Computed values

Al<sub>4</sub>Se<sub>3</sub>S<sub>2</sub> (#12) was studied in r2SCAN meta-GGA, where its a-axis lattice constant equals 12.42 angstrom, its b-axis length equals 3.658 angstrom, its c-axis lattice parameter equals 9.108 angstrom, its calculated density equals 3.853 g/cc, its avg. NN distance r<sub>NN</sub> equals 2.491 angstrom and its β angle of the conventional unit cell equals 121.6 deg.
Indium-site germanium (Ge<sub>In</sub>) (site 1 of 2) in In<sub>3</sub>Te<sub>4</sub> (#166) (1 in 12) was studied in r2SCAN+D3(BJ), where its a-axis lattice constant equals 4.267 angstrom, its c-axis lattice parameter equals 40.94 angstrom, its average bond length at the dopant site (6 nearest neighbors) equals 2.970 angstrom and its atomic volume change ΔΩ/Ω<sub>0</sub> equals -0.613 %.
Within HSE06 hybrid DFT, S substituting for O (4-fold site) in NaBiZr2O6 (R3) (1 in 18) is found to have an a-axis lattice constant of 5.774 angstrom, a c-axis lattice parameter of 14.56 angstrom, an average bond length at the dopant site (4 nearest neighbors) of 2.624 angstrom and an atomic volume change ΔΩ/Ω<sub>0</sub> of 3.386 %.
Within r2SCAN meta-GGA, Sn<sub>3</sub>Mg<sub>4</sub> (#71) is found to have an a-axis lattice constant of 3.297 angstrom, a b-axis length of 4.331 angstrom, a c-axis lattice parameter of 22.80 angstrom, a calculated density of 4.625 g/cc, an avg. NN distance r<sub>NN</sub> of 3.125 angstrom and a min. internuclear distance of 3.082 angstrom.
MgCu6Al (P-6m2) was studied in r2SCAN meta-GGA, where its a-axis lattice constant equals 5.205 angstrom and its c-axis lattice parameter equals 4.243 angstrom.
Fe substituting for Ti in Zr3TiN (R-3m) (1 in 7) was studied in r2SCAN meta-GGA, where its a-axis lattice constant equals 6.351 angstrom, its c-axis lattice parameter equals 7.780 angstrom, its average bond length at the dopant site (12 nearest neighbors) equals 3.154 angstrom and its atomic volume change ΔΩ/Ω<sub>0</sub> equals -0.318 %.
Cobalt-site iron (Fe<sub>Co</sub>) in Al<sub>3</sub>CoRu<sub>2</sub> (#139) (12.5% Fe) was studied in r2SCAN meta-GGA (remark: doubtful), where its a-axis lattice constant equals 4.158 angstrom, its c-axis lattice parameter equals 17.71 angstrom, its average bond length at the dopant site (8 nearest neighbors) equals 2.646 angstrom and its atomic volume change ΔΩ/Ω<sub>0</sub> equals 0.800 %.
Within r2SCAN meta-GGA, magnesium-site aluminum (Al<sub>Mg</sub>) (site 2 of 2) in Zn<sub>3</sub>Mg<sub>5</sub>O<sub>8</sub> (#139) (1 in 10) is found to have an a-axis lattice constant of 6.015 angstrom, a c-axis lattice parameter of 8.471 angstrom, an average bond length at the dopant site (6 nearest neighbors) of 1.954 angstrom and an atomic volume change ΔΩ/Ω<sub>0</sub> of 1.199 %.
Within r2SCAN meta-GGA, silicon-site antimony (Sb<sub>Si</sub>) in Ta<sub>4</sub>SiSe<sub>8</sub> (#216) (1 in 4) is found to have an a-axis lattice constant of 10.47 angstrom, an average bond length at the dopant site (4 nearest neighbors) of 2.739 angstrom and an atomic volume change ΔΩ/Ω<sub>0</sub> of 1.917 %.
Pd<sub>10</sub>Na<sub>20</sub>S<sub>19</sub>O (#8) was studied in HSE06 hybrid DFT, where its a-axis lattice constant equals 10.35 angstrom, its b-axis length equals 17.57 angstrom and its c-axis lattice parameter equals 10.88 angstrom.
Within r2SCAN meta-GGA, Ir3Te2 (R32) is found to have an a-axis lattice constant of 6.608 angstrom, a c-axis lattice parameter of 7.969 angstrom, a calculated density of 13.75 g/cc, an avg. NN distance r<sub>NN</sub> of 2.589 angstrom and a mean bond length at the Te site for 6-fold coordination of 2.645 angstrom.
Within r2SCAN+D3(BJ), Ru substituting for Nb in 2H-NbS2 (P63/mmc) (1 in 8) is found to have an a-axis lattice constant of 3.305 angstrom, a c-axis lattice parameter of 11.97 angstrom, an average bond length at the dopant site (6 nearest neighbors) of 2.411 angstrom and an atomic volume change ΔΩ/Ω<sub>0</sub> of -1.313 %.
Strontium-site indium (In<sub>Sr</sub>) in strontium peroxide (#63) (1 in 12) was studied in HSE06 hybrid DFT, where its a-axis lattice constant equals 5.172 angstrom, its b-axis length equals 8.112 angstrom, its c-axis lattice parameter equals 4.895 angstrom, its average bond length at the dopant site (8 nearest neighbors) equals 2.374 angstrom and its atomic volume change ΔΩ/Ω<sub>0</sub> equals -1.399 %.
A (10-10) film of Ca6PdBi2 (about 7 Å thick (on the ordered crystal's own axes)) was studied in DFT (PBEsol), where its a-axis lattice constant equals 4.475 angstrom, its b-axis length equals 8.368 angstrom, its avg. NN distance r<sub>NN</sub> equals 3.090 angstrom and its vertical distance between the top and bottom atoms equals 5.593 angstrom.
CsSr2SbO5 (Immm) was studied in r2SCAN meta-GGA, where its a-axis lattice constant equals 4.104 angstrom, its b-axis length equals 6.442 angstrom, its c-axis lattice parameter equals 11.27 angstrom, its calculated density equals 5.682 g/cc, its avg. NN distance r<sub>NN</sub> equals 2.238 angstrom and its mean bond length at the Sb site for 6-fold coordination equals 2.015 angstrom.
Pd<sub>3</sub>Te<sub>2</sub> (#63) was studied in r2SCAN meta-GGA, where its a-axis lattice constant equals 3.902 angstrom, its b-axis length equals 12.79 angstrom, its c-axis lattice parameter equals 7.950 angstrom, its calculated density equals 9.620 g/cc, its avg. NN distance r<sub>NN</sub> equals 2.714 angstrom and its min. internuclear distance equals 2.656 angstrom. As measured, Pd3Te2 (Cmcm) has a density of 9.87 g/cm³ (Rh3Te2 type, X-ray density, X-ray diffraction).